Calculated properties

Q: What does harmonic transition-state theory on RPBE//rev-vdW-DF2 give for the decomposition of chemisorbed or physisorbed CH3CHCHC to surface-bound CH3CCHC and H on Al/Ru-terminated RuAl(110)?
A: The log10(k_1/s⁻¹), forward step, T = 200 °C is 5.4, the log10(k_1/s⁻¹), forward step, T = 300 °C is 6.6, the log10(k_1/s⁻¹), forward step, T = 400 °C is 7.4 and the log10 of the reverse reaction rate per site in s⁻¹ at unit coverages and 300 °C is 7.6.

Q: What does LC-ωPBE-D3(BJ)/SMD//B3LYP-D4 give for the oxidation of the Ge–Si bond in the SiGe cluster model GeH2(OH)-SiH3 by ClO⁻ in water (pathway other than the lowest located, oxidation via two or more elementary steps, 3 additional waters treated explicitly, 1 molar etchant) (remark: this method missed its lab check; only the oxidant's O transfer was searched, and its Cl transfer may be much faster; ωB97M-V's barriers for Ge and SiGe are far above those from measured etch rates)?
A: The Gibbs free energy of activation ΔG‡ at 25 °C for the greatest climb from the reactants or any previously reached minimum is 73.1 kJ/mol.

Q: What does r2SCAN on r2SCAN+rVV10 geometries give for a surface Ti atom (bonded to 5 O, and to O of the adsorbate; 1.6 Å below the adsorbate-free surface's top heavy atom; one of 3 alike) beside intact adsorbed Hf(OMe)4 on hydroxyl-covered anatase TiO2(001) with a terminal OH density of 4.7 × 10¹⁴ cm⁻² (adsorbate coverage of 0.78 per nm²) (remark: the real surface's full reconstruction is left out)?
A: The Bader effective charge of titanium in the ground state is 2.33 e, the Ti Bader charge (core-hole state, incl. hole charge) is 2.11 e and the difference between the highest and lowest initial-state Ti 2p3/2 shifts of like atoms is 0.23 eV.

Q: What does DFT (r2SCAN) give for RhSi (P213, cubic) (B20 structure, loaded in tension along [111] under uniaxial stress)?
A: The volume change at 1% tensile strain is 0.4 %, the volume change at 2.5% tensile strain is 0.9 %, the volume change at 5% tensile strain is 1.9 %, the volume change at 7.5% tensile strain is 2.8 %, the volume change at 10% tensile strain is 3.8 % and the volume change at 12.5% tensile strain is 4.9 %.

Q: What does ωB97M-V/C-PCM//B3LYP-D4 with no outer waters and a literature proton hydration energy give for the solution-phase equilibrium [Cu(C3H4N2)2(H2O)4]²⁺ ⇌ [Cu(C3H4N2)2(OH)(H2O)2]⁺ + H⁺ + H2O (solvent: water) (ligand, in any protonation state: pyrazole) (remark: the same calculation in ωB97M-V/SMD missed its lab check)?
A: The acid ionization constant (pK_a) at 25 °C is 3.5.

Q: What does harmonic transition-state theory on optB88-vdW//rev-vdW-DF2 give for dissociation of MoO2(acac)2* into MoO(acac)2* and O* on Mo(110) predosed with 4.6 H per nm² (1.75 nm² cell, acac: acetylacetonate) (remark: the same calculation in rev-vdW-DF2 missed its lab check on clean surfaces' barriers; may be too fast, as any rise to the separated fragments isn't counted)?
A: The log10 of the reactive sticking probability at 300 °C, assuming no blocking by the layer is 0.0.

Task: estimate the RPBE//r2SCAN+rVV10 result for the reaction N(g) → N(surface) on rhodium (111) surface, bare before adsorption, with 4.0 × 10¹⁴ N atoms/cm² adsorbed (simulation cell with a 0.75 nm² cross-section parallel to the surface) (remark: r2SCAN+rVV10 missed its lab check; its electronic state is in doubt; r2SCAN+rVV10's magnetism here may be an artefact).
Answer: integral reaction energy at this coverage, averaged from zero coverage -5.00 eV

Q: What does DFT (r2SCAN) give for Sn_Si at the (113) twin boundary in C54 TiSi2 (on the Si site 2.1 Å from the boundary plane, 1 solute atom per 0.72 nm², a < b < c setting) (remark: not checked against measurements)?
A: The segregation energy from substitutional solution in the TiSi2 bulk (negative when the solute is bound) is -0.33 eV.

Q: What does hybrid DFT (HSE06) give for Cl at the Te position neighboring As at the Te position in CdTe (energetically preferred configuration in each charge state) (remark: not checked against measurements)?
A: The minimum principal component of the elastic dipole tensor for q = 0 (positive = expansive) is -4.1 eV, the median of the three elastic dipole tensor eigenvalues for the defect with charge 0 (positive when the crystal tends to expand) is -4.0 eV and the largest principal value of the elastic dipole tensor in charge state 0 (positive for lattice expansion) is -1.3 eV.

Q: What does PBE0-D3(BJ) on r2SCAN+rVV10 geometries give for the reaction Si-O + HF → Si-F + H-O of one molecule with one Si-O bond in Na2Si2O5 glass (for one representative 1.61 Å Si–O bond, attacked Si coordinated by 4 O, leaving O by 2 Si, Si–O–Si angle 162°) (remark: a learned potential made the glass)?
A: The theoretical Γ-point band gap of the cell before the molecule is introduced is 6.20 eV, the theoretical Γ–Γ gap of the periodic cell at the reactant-complex geometry is 6.22 eV and the theoretical Γ-point electronic gap of the cell in the reaction's final state is 6.25 eV.

Task: estimate the RPBE//r2SCAN+rVV10 result for the reaction HF(g) → F(surface) + 1/2 H2(g) on initially bare 4H-SiC(11-20) after adsorption of 1.9 F per nm² (simulation cell with a 1.07 nm² cross-section parallel to the surface) (remark: r2SCAN+rVV10 missed its lab check on metals).
Answer: integral reaction energy at this coverage, averaged from zero coverage -1.43 eV

Task: estimate the DFT (PBEsol) result for the band of the O-H stretch of weakly hydrogen-bonded OH bonded to Si (the higher in wavenumber of 2 such; one mode per cell) at the reacting site before the step O-Hf(C5H5)2Cl* + H2O → O-Hf(C5H5)2(OH)* + HCl (earlier: HfCp2Cl2 binds at O-H and loses Cl as HCl) on α-cristobalite SiO2(101) with 4.9 single silanols per nm² (1.6 nm² cell) (remark: not checked against measurements).
Answer: I_IR per cell (E ⊥ surface) 5.7 km/mol

Task: estimate the optB88-vdW//rev-vdW-DF2 result for the reaction Si(CH3)3(OCH(CH2N(CH3)2)(CH3))* → dmap* + Si(CH3)3* on Ni(111) (dmap: 1-dimethylamino-2-propoxide) (remark: not checked against measurements).
Answer: energy change of the surface reaction, each species adsorbed on its own -0.01 eV

Task: estimate the rev-vdW-DF2//r2SCAN+rVV10 result for NH2 on bare alpha-Al2O3(1-102) (0.82 intact molecules per nm²) (remark: not checked against measurements).
Answer: E_ad (negative values indicate attraction to the surface) -1.52 eV

Q: What does LAK on r2SCAN geometries give for an In atom (bonded to 5 O; 3.41 Å from the defect) at an O vacancy holding one H (charge -1; as H on metal; the missing O was bonded to 1 In, 2 Ga and 1 Zn; nearest metals Ga at 1.5 Å, Zn at 1.7 Å, In at 2.4 Å, Ga at 2.5 Å and Ga at 2.9 Å) in InGaZnO4 in the amorphous phase (remark: such values missed their lab check, which had only other elements; a learned potential made the glass; it may ionize in a larger cell; metals trap two of the electrons, and in HSE06 such forms are almost never as stable as charge +1)?
A: The quadrupole coupling constant C_Q of ¹¹⁵In is 271 MHz.

Q: What does hybrid DFT (HSE06) give for an O vacancy with extra NH, near the a-SiO2/a-InGaZnO4 interface (d_int = 2.2 Å (in a-InGaZnO4, from interface #1)) (remark: one site in one model; the passivant doesn't stay bonded at the defect; the defect moves or rebonds away from this site)?
A: The net spin moment, q = +4 is 2 μB and the Hirshfeld spin on the main spin-bearing atom, N, q = +4 is 0.96 μB.